DFT results

[r²SCAN+U] Cr4V2O9 [P-3c1, #165]: shear modulus = 93.8 GPa, Young's modulus = 248 GPa, Poisson ratio = 0.32, density = 5.09 g/cm³, hydrostatic bulk modulus = 230 GPa, universal anisotropy index = 0.04
[DFT (r2SCAN)] L10 PdPt: shear modulus = 61.9 GPa, Young's modulus = 170 GPa, Poisson ratio = 0.37, density = 16.6 g/cm³, hydrostatic bulk modulus = 222 GPa, universal anisotropy index = 0.70
[DFT (r2SCAN)] Pt2Sc2O7 [Fd-3m]: shear modulus = 116 GPa, Young's modulus = 297 GPa, Poisson ratio = 0.28, density = 8.20 g/cm³, hydrostatic bulk modulus = 226 GPa, universal anisotropy index = 0.02
[DFT (r2SCAN)] Sc3Rh2PdSn3 [P-62m]: shear modulus = 51.2 GPa, Young's modulus = 135 GPa, Poisson ratio = 0.32, density = 7.87 g/cm³, hydrostatic bulk modulus = 119 GPa, universal anisotropy index = 0.67
[DFT (r2SCAN)] BaYSi2 [Cmcm]: shear modulus = 39.4 GPa, Young's modulus = 94.2 GPa, Poisson ratio = 0.19, density = 4.32 g/cm³, hydrostatic bulk modulus = 50.9 GPa, universal anisotropy index = 0.27
[DFT (r2SCAN)] La3Ni7Ga2 [R-3m, #166]: shear modulus = 41.9 GPa, Young's modulus = 112 GPa, Poisson ratio = 0.33, density = 8.39 g/cm³, hydrostatic bulk modulus = 112 GPa, universal anisotropy index = 0.42
[DFT (r2SCAN)] Ni4GaSi [Pmc2_1, #26]: shear modulus = 81.8 GPa, Young's modulus = 216 GPa, Poisson ratio = 0.32, density = 8.36 g/cm³, hydrostatic bulk modulus = 201 GPa, universal anisotropy index = 0.28
[DFT (r2SCAN)] Cr5Te4Se4 [C2/m]: shear modulus = 25.8 GPa, Young's modulus = 66.1 GPa, Poisson ratio = 0.28, density = 5.93 g/cm³, hydrostatic bulk modulus = 49.0 GPa, universal anisotropy index = 0.42
[DFT (r2SCAN)] Cu2In2O5 [Pna21]: shear modulus = 58.1 GPa, Young's modulus = 154 GPa, Poisson ratio = 0.32, density = 6.77 g/cm³, hydrostatic bulk modulus = 144 GPa, universal anisotropy index = 0.58
[r²SCAN+U] MgV2O4 [C2/c, #15]: shear modulus = 73.5 GPa, Young's modulus = 195 GPa, Poisson ratio = 0.33, density = 4.25 g/cm³, hydrostatic bulk modulus = 186 GPa, universal anisotropy index = 0.53; vs expt.: MgV2O4 (spinel, Fd-3m): density = 4.246 g/cm³ (X-ray density)
[DFT (r2SCAN)] Mg2RhCu2 [R-3m, #166]: shear modulus = 34.8 GPa, Young's modulus = 93.8 GPa, Poisson ratio = 0.35, density = 6.49 g/cm³, hydrostatic bulk modulus = 102 GPa, universal anisotropy index = 6.1
[DFT (r2SCAN)] PrRh6Ge4 [P-6m2, #187]: shear modulus = 84.1 GPa, Young's modulus = 220 GPa, Poisson ratio = 0.31, density = 10.1 g/cm³, hydrostatic bulk modulus = 192 GPa, universal anisotropy index = 0.12
[DFT (r2SCAN)] MAX-phase Nb2GeC: shear modulus = 108 GPa, Young's modulus = 276 GPa, Poisson ratio = 0.28, density = 7.82 g/cm³, hydrostatic bulk modulus = 206 GPa, universal anisotropy index = 0.88; vs expt.: density = 7.7 g/cm³ (theoretical density from lattice parameters)
[DFT (r2SCAN)] Pr2Mn2O3Se2 [I4/mmm, #139]: shear modulus = 44.5 GPa, Young's modulus = 114 GPa, Poisson ratio = 0.28, density = 6.21 g/cm³, hydrostatic bulk modulus = 79.0 GPa, universal anisotropy index = 0.55
[r²SCAN+rVV10] La3MgAlSe7 [P6_3, #173]: shear modulus = 26.2 GPa, Young's modulus = 67.4 GPa, Poisson ratio = 0.29, density = 5.47 g/cm³, hydrostatic bulk modulus = 52.3 GPa, universal anisotropy index = 1.0
[DFT (r2SCAN)] La2TiS5 [Pnma, #62]: shear modulus = 43.5 GPa, Young's modulus = 112 GPa, Poisson ratio = 0.29, density = 4.77 g/cm³, hydrostatic bulk modulus = 86.6 GPa, universal anisotropy index = 0.27
[r²SCAN+rVV10] CoVSe2 [P-4m2]: shear modulus = 21.9 GPa, Young's modulus = 53.7 GPa, Poisson ratio = 0.22, density = 5.47 g/cm³, hydrostatic bulk modulus = 27.5 GPa, universal anisotropy index = 2.0
[DFT (r2SCAN)] Y3Pd2In2 [Cmmm]: shear modulus = 31.2 GPa, Young's modulus = 82.1 GPa, Poisson ratio = 0.32, density = 7.08 g/cm³, hydrostatic bulk modulus = 73.7 GPa, universal anisotropy index = 1.3
[r²SCAN+U] AlCr2VO6 [R3]: shear modulus = 123 GPa, Young's modulus = 313 GPa, Poisson ratio = 0.28, density = 4.84 g/cm³, hydrostatic bulk modulus = 236 GPa, universal anisotropy index = 0.04
[DFT (r2SCAN)] Sr3Mg2Cu2As4 [P-3m1, #164]: shear modulus = 42.8 GPa, Young's modulus = 103 GPa, Poisson ratio = 0.20, density = 4.75 g/cm³, hydrostatic bulk modulus = 57.6 GPa, universal anisotropy index = 0.09
[DFT (r2SCAN)] BaRh2In2 [P4/nmm]: shear modulus = 20.6 GPa, Young's modulus = 56.9 GPa, Poisson ratio = 0.38, density = 8.05 g/cm³, hydrostatic bulk modulus = 80.4 GPa, universal anisotropy index = 0.43
[r²SCAN+rVV10] Ca2ZnSb [Amm2, #38]: shear modulus = 31.8 GPa, Young's modulus = 76.8 GPa, Poisson ratio = 0.21, density = 4.04 g/cm³, hydrostatic bulk modulus = 43.7 GPa, universal anisotropy index = 0.20
[DFT (r2SCAN)] HfCu2 [P6/mmm, #191]: shear modulus = 55.1 GPa, Young's modulus = 146 GPa, Poisson ratio = 0.33, density = 11.4 g/cm³, hydrostatic bulk modulus = 138 GPa, universal anisotropy index = 0.18
[DFT (r2SCAN)] Mg3As2 [R-3c, #167]: shear modulus = 29.3 GPa, Young's modulus = 74.0 GPa, Poisson ratio = 0.26, density = 3.28 g/cm³, hydrostatic bulk modulus = 48.6 GPa, universal anisotropy index = 0.41; vs expt.: Mg3As2 (phase not stated): density = 3.148 g/cm³ (298 K, cubic)
[DFT (r2SCAN)] Ba3Mg2Zn [P4/mmm, #123]: shear modulus = 12.4 GPa, Young's modulus = 30.3 GPa, Poisson ratio = 0.22, density = 3.73 g/cm³, hydrostatic bulk modulus = 18.2 GPa, universal anisotropy index = 1.0
[DFT (r2SCAN)] Sr4Rh3C5 [C2/m]: shear modulus = 28.0 GPa, Young's modulus = 74.9 GPa, Poisson ratio = 0.34, density = 5.23 g/cm³, hydrostatic bulk modulus = 75.8 GPa, universal anisotropy index = 3.3
[DFT (r2SCAN)] Hf2RuSi2 [P4/mbm]: shear modulus = 99.2 GPa, Young's modulus = 253 GPa, Poisson ratio = 0.28, density = 10.6 g/cm³, hydrostatic bulk modulus = 189 GPa, universal anisotropy index = 0.66
[DFT (r2SCAN)] Mg3Pd3In [R-3m, #166]: shear modulus = 29.7 GPa, Young's modulus = 80.6 GPa, Poisson ratio = 0.36, density = 6.63 g/cm³, hydrostatic bulk modulus = 92.2 GPa, universal anisotropy index = 1.7
[DFT (r2SCAN)] CaY2AgAu2In3 [Amm2, #38]: shear modulus = 34.3 GPa, Young's modulus = 89.6 GPa, Poisson ratio = 0.31, density = 8.52 g/cm³, hydrostatic bulk modulus = 76.2 GPa, universal anisotropy index = 2.1
[DFT (r2SCAN)] HgSc2S4 [Fd-3m, #227]: shear modulus = 25.7 GPa, Young's modulus = 69.2 GPa, Poisson ratio = 0.35, density = 4.42 g/cm³, hydrostatic bulk modulus = 75.7 GPa, universal anisotropy index = 0.89
[DFT (r2SCAN)] Ti2RhGe2 [P4/mbm, #127]: shear modulus = 98.0 GPa, Young's modulus = 245 GPa, Poisson ratio = 0.25, density = 7.38 g/cm³, hydrostatic bulk modulus = 162 GPa, universal anisotropy index = 0.14
[DFT (r2SCAN)] Ti2FeB2 [P4/mbm, #127]: shear modulus = 192 GPa, Young's modulus = 447 GPa, Poisson ratio = 0.17, density = 5.61 g/cm³, hydrostatic bulk modulus = 223 GPa, universal anisotropy index = 0.12